Simulation summary

clean ruthenium (0001) surface, reaction [C4H9S]* + HfCpCl3 → Cl* + [C4H9S]Hf(C5H5)Cl2 (HfCpCl3 = trichloro(cyclopentadienyl)hafnium) at a full inhibitor layer of butanethiol (bound by BuSH → C4H9S* + ½ H2; 5.7 per nm²), less one molecule per cell,, 1.57 nm² cell / r2SCAN+rVV10 (remark: not checked against measurements) / ΔE_rxn (separated reactants → separated products) 0.83 eV
Os grown pseudomorphically on Mo(110), 3 monolayers / r2SCAN+rVV10 / work function 5.21 eV / minimum interatomic distance between the first monolayer and substrate Mo 2.68 Å / atoms-in-molecules (AIM) charge per atom of the first layer -0.32 e / absolute Hirshfeld spin moment per atom of the top layer 0.00 μB / top-layer ε_d relative to E_F -1.74 eV
HCl on the Al/Sc-terminated (111) surface of Al3Sc / rev-vdW-DF2 (remark: some starts fell apart, so it may be short-lived) / minimum bond length from adsorbed-species chlorine to surface scandium 2.83 Å / d_Cl–H of the adsorbed species 1.30 Å
bare wurtzite ZnO(10-10), ordered monolayer of the phosphonic acid C7H9O3P (R-PO(OH)2 → RPO3H* + H*, R = benzyl, H* on a surface anion) / optB88-vdW on rev-vdW-DF2 geometries (remark: not checked against measurements; a small difference, which magnifies errors; at one density or more, protons moved, so the layer isn't quite the equation's product) / incremental reaction energy per added molecule (2.39 → 2.98 nm⁻², negative if exothermic) -3.0 eV / incremental reaction energy per added molecule (2.98 → 3.98 nm⁻², negative if exothermic) -2.5 eV